DFT results

We ran SOGGA on tetragonal In2SmO4Cl (space group P4/mmm, tetragonal) and found that its formation energy is -1.8 eV/atom.

When trigonal BiCo2O6 (space group P-31m, trigonal) is calculated with DFT (PBEsol), the formation energy is -1.1 eV/atom.

We ran r2SCAN meta-GGA on cubic NiBa4 (space group Pm-3m, cubic) and found that its formation energy is 0.1 eV/atom.

We ran HSE06 hybrid DFT on tetragonal Al3AgIn4 (space group P4/mmm, tetragonal) and found that its formation energy is 0.1 eV/atom.

We ran DFT-LDA on trigonal Si4CGe3 (space group P3m1, trigonal) (remark: doubtful: it includes the strain energy of another functional's geometry) and found that its formation energy is 0.3 eV/atom.

When trigonal ScSiSe3 (space group P-31m, trigonal) is calculated with PET-OMAD-S+D3(BJ) (machine-learned potential), the formation energy is -1.0 eV/atom.

When cubic OsAc2KSe6 (space group Fm-3m, cubic) is calculated with BEEF-vdW (remark: doubtful), the formation energy is -0.7 eV/atom.

When tetragonal AuTa (space group P4/mmm, tetragonal) is calculated with SCAN (remark: doubtful: it includes the strain energy of another functional's geometry), the formation energy is -0.2 eV/atom.

When tetragonal Co4Pt4Ge (space group I4/mmm, tetragonal) is calculated with HSE06 hybrid DFT (remark: doubtful: it includes the strain energy of another functional's geometry), the formation energy is -0.3 eV/atom.

We ran optB88-vdW on SbAsTe3 (space group P21/m) (remark: doubtful: it includes the strain energy of another functional's geometry) and found that its formation energy is 0.0 eV/atom.

We ran PET-OMat-S (machine-learned potential) on orthorhombic TiZr2NbN2 (space group Amm2, orthorhombic) and found that its formation energy is -1.2 eV/atom.

We ran PET-OMat-S (machine-learned potential) on orthorhombic LiAgSc2 (space group Cmcm, orthorhombic) and found that its formation energy is -0.1 eV/atom.